Calculated properties

tetragonal Cu2PO4 in I-42m was studied in vdW-DF3-opt2 (remark: the magnetic order is undecided), where its magnetic moment per atom equals 0.14 μB/atom.
Within vdW-DF3-opt2, triclinic Au3AgO4 in P-1 is found to have a magnetic moment per atom of 0.00 μB/atom.
Within r2SCAN+U, InF3 in R-3c is found to have a magnetic moment per atom of 0.00 μB/atom.
Within r2SCAN meta-GGA, cubic NbLi3Te4 in P-43m is found to have a magnetic moment per atom of 0.00 μB/atom.
Within r2SCAN meta-GGA, ScCo2In in Fm-3m is found to have a magnetic moment per atom of 0.00 μB/atom.
Within r2SCANh, tetragonal V2LiF6 in P4_2/mnm is found to have a magnetic moment per atom of 0.56 μB/atom.
BaInSn in P63/mmc was studied in r2SCAN meta-GGA, where its magnetic moment per atom equals 0.00 μB/atom.
LaNi8BeSi4 in I4/mcm was studied in r2SCAN meta-GGA, where its magnetic moment per atom equals 0.00 μB/atom.